- O_ad on Cp/Ir(211) with a Cp surface density of 1.6 nm⁻², lateral cell area: 1.82 nm²: rev-vdW-DF2 (remark: this method missed its lab check on clean surfaces; the clean surface's cell may differ in width) change in E_ads with respect to the pristine surface (positive = less strongly bound) 0.02 eV
- Ru(chd)(CO)3 adsorbed on Ru(10-15) precovered with 5.9 O per nm², 1.69 nm² cell, chd: 1,3-cyclohexadiene: optB88-vdW//rev-vdW-DF2 (remark: the same calculation in rev-vdW-DF2 missed its lab check on clean surfaces; a ligand is bound by another atom than usual; the layer rearranges into a higher form than its reference, and a lower one may exist; an adsorbed state may be short-lived; it may split as it lands; the search may have missed a lower arrangement of the layer; it binds differently on the clean surface) change in E_ads with respect to the pristine surface (positive = less strongly bound) 1.71 eV